DFT results

According to RPBE, dangling bond on a silicon atom with two Si and one O nearest neighbors, in the vicinity of the HfO$_{2}$/Si(001) interface (0.6 Å into the Si from interface 2, the lower (001) face of Si against HfO2, total charge 0, reaction: Si-H + H2O → Si-OH + H2) (remark: one path at one site in one model; not checked against measurements) has an IS energy vs. isolated neutral passivated site + H$_{2}$O(g) of 0.56 eV, a transition-state energy E$_{TS}$ referenced to the isolated neutral passivated dangling bond and H$_{2}$O(g) of 2.05 eV and an energy of the final state with respect to the neutral passivated site alone and a free H$_{2}$O molecule of -0.31 eV.